DFT results

At the r²SCAN level, Hf3Sn [Pm-3m] (remark: doubtful: two programs disagree under PBEsol) shows an optical reflectance for 589 nm light of 52.34 %, an extinction coefficient k at 589 nm of 2.901 and an index of refraction at 193 nm of 2.103.